We ran HSE06 on TaMoSi (space group Cmcm) and found that its density of states within about 0.2 eV of the Fermi level is 0.374 states/eV per atom.
When Mg2Pb3 (space group R-3m) is calculated with rMS-RPBEl, the density of states within about 0.2 eV of the Fermi level is 0.489 states/eV per atom.
When Ti2WIn (space group P4/mmm) is calculated with PBEsol, the density of states within about 0.2 eV of the Fermi level is 0.660 states/eV per atom, the mean Fermi velocity is 3.392 10⁵ m/s, the shear modulus (Hill average) is 70.81 GPa, the Young's modulus (Hill average) is 182.9 GPa, the elastic constant C11 is 245.8 GPa and the elastic constant C12 is 113.2 GPa.
When Pt3TeSSe4 (space group P3m1) ((0001)-plane biaxial strain: +1%) is calculated with r²SCAN+rVV10, the density of states within about 0.2 eV of the Fermi level is 0.259 states/eV per atom.
When Sr2Ga3Ge (space group Pmm2) (constrained to the Sr2Al3Ge lattice) is calculated with PBEsol, the density of states within about 0.2 eV of the Fermi level is 0.349 states/eV per atom, the Drude plasma energy (mean over directions) is 3.249 eV and the resistivity times mean free path, ρλ (mean over directions) is 26.60 10⁻¹⁶ Ω m².
When SrBaBr2 (space group R-3m) is calculated with LDA, the density of states within about 0.2 eV of the Fermi level is 0.834 states/eV per atom and the mean Fermi velocity is 2.199 10⁵ m/s.
When Ti2Rh2Co3Ni (space group Fmmm) (uniaxial strain ε = +1.2% along [001]) is calculated with r²SCAN+SOC, the density of states within about 0.2 eV of the Fermi level is 0.905 states/eV per atom.
When CoSnSi (space group F-43m) (on the lattice of CoAlSi) is calculated with N12, the density of states within about 0.2 eV of the Fermi level is 0.339 states/eV per atom, the mean Fermi velocity is 7.950 10⁵ m/s and the largest spin moment on one atom is 0.000 μB.
When Ge3SSe5 (space group P3m1) is calculated with rVV10, the density of states within about 0.2 eV of the Fermi level is 0.342 states/eV per atom, the shear modulus (Hill average) is 15.17 GPa, the Young's modulus (Hill average) is 40.03 GPa, the elastic constant C11 is 97.97 GPa, the elastic constant C12 is 42.08 GPa and the elastic constant C13 is 22.15 GPa.
When CoPtSi4 (space group R-3m) is calculated with MS0, the density of states within about 0.2 eV of the Fermi level is 0.181 states/eV per atom.
When 2H-tantalum(IV) sulfide ((0001)-plane biaxial strain: +3%, cell clamped out of plane) is calculated with LDA, the density of states within about 0.2 eV of the Fermi level is 0.863 states/eV per atom, the energy relative to the unstrained cell is 26.55 meV/atom and the mean in-plane stress, positive in tension is 7.710 GPa.
We ran LDA (VWN) on CaAlNbIr2 (space group I-4m2) and found that its density of states within about 0.2 eV of the Fermi level is 0.825 states/eV per atom.
When CsBC (space group P-6m2) is calculated with mBEEF, the density of states within about 0.2 eV of the Fermi level is 0.064 states/eV per atom.
When HfCu3S4 (space group P-43m) (constrained to the HfAg3S4 lattice) is calculated with PBEsol, the density of states within about 0.2 eV of the Fermi level is 1.078 states/eV per atom.
When Zr2Sn (space group I4/mmm) is calculated with HISS, the density of states within about 0.2 eV of the Fermi level is 0.361 states/eV per atom, the mean Fermi velocity is 3.543 10⁵ m/s, the shear modulus (Hill average) is 68.98 GPa, the Young's modulus (Hill average) is 173.2 GPa, the elastic constant C11 is 182.4 GPa and the elastic constant C12 is 105.5 GPa.
When CdPb2As2 (space group R-3m) (constrained to the CdSn2As2 lattice) is calculated with r²SCAN+rVV10+SOC, the density of states within about 0.2 eV of the Fermi level is 0.249 states/eV per atom.
We ran LDA (VWN) on NbNi2 (space group Immm) (+1.2% biaxial strain in the (001) plane) and found that its density of states within about 0.2 eV of the Fermi level is 0.737 states/eV per atom and its mean Fermi velocity is 3.577 10⁵ m/s.
We ran vdW-DF3-opt2 on CaRhCu4 (space group F-43m) (constrained to the CaAgCu4 lattice) and found that its density of states within about 0.2 eV of the Fermi level is 0.427 states/eV per atom.
When titanium triselenide (space group P21/m) (+3.6% [010]/[100] shear strain) is calculated with rVV10, the density of states within about 0.2 eV of the Fermi level is 0.195 states/eV per atom, the energy relative to the unstrained cell is 1.784 meV/atom and the shear stress is 0.741 GPa.
When LaNiSn (space group P63/mmc) is calculated with HSE06, the density of states within about 0.2 eV of the Fermi level is 0.854 states/eV per atom.
When In2GaTe2Se (space group P-3m1) ((11-20)-plane biaxial strain: +1.5%) is calculated with HSEsol (remark: doubtful), the density of states within about 0.2 eV of the Fermi level is 0.412 states/eV per atom.
We ran r2SCAN on hafnium disilicide (space group P6422) (constrained to the TaSi2 lattice) and found that its density of states within about 0.2 eV of the Fermi level is 0.311 states/eV per atom.
We ran HSE06 on MgLaNi2Ge2 (space group P-3m1) and found that its density of states within about 0.2 eV of the Fermi level is 0.471 states/eV per atom.
When Ba2PdGa (space group R3m) is calculated with TM, the density of states within about 0.2 eV of the Fermi level is 1.101 states/eV per atom and the mean Fermi velocity is 2.791 10⁵ m/s.
When Pb4GeSn3 (space group Amm2) ((010)-plane biaxial strain: -1.6%) is calculated with LDA, the density of states within about 0.2 eV of the Fermi level is 0.161 states/eV per atom, the energy relative to the unstrained cell is 4.116 meV/atom and the mean in-plane stress, positive in tension is -1.105 GPa.
We ran r2SCAN on TiPdAs (space group P-62m) and found that its density of states within about 0.2 eV of the Fermi level is 0.507 states/eV per atom, its spin polarisation near the Fermi level is 43.53 % and its largest spin moment on one atom is 0.634 μB.
We ran PBEsol on Ti4C3N (space group Pm-3m) and found that its density of states within about 0.2 eV of the Fermi level is 0.222 states/eV per atom, its shear modulus (Hill average) is 207.7 GPa, its Young's modulus (Hill average) is 499.0 GPa, its elastic constant C11 is 585.8 GPa, its elastic constant C12 is 124.3 GPa and its elastic constant C44 is 193.7 GPa.
When NbWSSe3 (space group P3m1) ((0001)-plane biaxial strain: -0.8%) is calculated with r²SCAN+D3(BJ), the density of states within about 0.2 eV of the Fermi level is 0.495 states/eV per atom, the energy relative to the unstrained cell is 2.025 meV/atom and the mean in-plane stress, positive in tension is -1.910 GPa.
When Nb2Ru (space group P-3m1) (at a pressure of 2 GPa) is calculated with HSE06, the density of states within about 0.2 eV of the Fermi level is 0.317 states/eV per atom.
We ran rSCAN on Ta4ZnGeC2 (space group P-6m2) (constrained to the V4ZnGeC2 lattice) and found that its density of states within about 0.2 eV of the Fermi level is 0.418 states/eV per atom.
When TaMoVCrC2 (space group P4mm) (uniaxial strain ε = +1% along [110]) is calculated with r2SCAN, the density of states within about 0.2 eV of the Fermi level is 0.499 states/eV per atom, the energy relative to the unstrained cell is 1.937 meV/atom and the uniaxial stress, positive in tension is 5.479 GPa.
When TiMnIrNi (space group Pmmm) is calculated with PBEsol (remark: not the ground state; doubtful: it relaxed to a cell whose proportions differ from the given one's by over 8%), the density of states within about 0.2 eV of the Fermi level is 1.032 states/eV per atom, the mean Fermi velocity is 3.043 10⁵ m/s, the spin polarisation near the Fermi level is -7.99 %, the shear modulus (Hill average) is 92.05 GPa, the Young's modulus (Hill average) is 235.0 GPa and the largest spin moment on one atom is 2.551 μB.